First-principles data

compound & symmetry & system & functional & remark & result & observed \\
\hline
monoclinic CoNiSi₂ (cobalt nickel silicide) & P2₁ & (001) facet, slab thickness = 8.8 Å & GGA-PBEsol & - & work function Φ 4.77 eV & - \\
tetragonal ThGeTe & I4/mmm & - & r2SCAN+SOC & doubtful & electronic density of states near the Fermi level (within about 0.2 eV) 0.143 states/eV per atom & - \\
cubic Li₂O (lithium oxide) & Fm-3m & (111) facet, slab thickness = 16.0 Å & GGA-PBE & - & electron affinity 0.98 eV & - \\
hexagonal Pd₁₂Zr₂GeSi₃ & P-6 & - & PET-OMAD-S (machine-learned potential) & - & elastic stiffness constant C44 47.57 GPa; highest Γ-point phonon frequency of the simulation cell 325.1 cm⁻¹; Poisson's ratio from the Hill-averaged bulk and shear moduli 0.399; longitudinal wave velocity of the polycrystalline aggregate 4.817 km/s; transverse acoustic velocity vT in polycrystalline form 1.978 km/s; Debye temperature (elastic) 271.8 K & - \\
orthorhombic CdZnO₂ (cadmium zinc oxide) & Pmn2₁ & (100) facet, slab thickness = 10.2 Å & SevenNet-l3i5 (machine-learned potential) & - & surface energy 0.67 J/m² & - \\
NbSnSe2S2 & P2/m & - & DFT-LDA & - & electronic density of states near the Fermi level (within about 0.4 eV) 0.404 states/eV per atom & - \\
monoclinic HfNbTe₄ (hafnium niobium telluride) & P2/m & - & r2SCAN+D3(BJ) & - & unit-cell parameter a 6.602 Å; unit cell dimension b 3.806 Å; cell length c 6.761 Å; mass density 7.643 g cm⁻³; average nearest-neighbor distance 2.824 Å; mean Nb–neighbor distance (6 nearest neighbors) 2.818 Å & - \\
tetragonal Ti-Ru-Cu compound Ti₂RuCu & P4/mmm & - & MACE-MPA-0 (machine-learned potential) & - & formation energy from the elements -0.39 eV atom⁻¹ & - \\
ZnTe (zinc telluride) & - & (110) facet, slab thickness = 6.6 Å & PET-OMat-S+D3(BJ) (machine-learned potential) & - & surface energy 0.47 J/m² & surface energy 0.56 J/m² ((110) face, fracture energy, fracture experiments) \\
monoclinic PbGeSi & Cm & - & r2SCAN meta-GGA & - & electronic density of states near the Fermi level (within about 0.4 eV) 0.092 states/eV per atom & - \\
orthorhombic Pd₂SnGe (palladium tin germanide) & Pmn2₁ & (100) facet, slab thickness = 7.1 Å & GGA-PBEsol & doubtful & electronic density of states near the Fermi level (within about 0.2 eV) 0.424 states/eV per atom & - \\
monoclinic Sb₄SeTe₅ & Cm & - & PBE0@PBE & doubtful: the step to a band edge, which was taken from another method's bands, may not hold here & calculated direct band gap 0.332 eV & - \\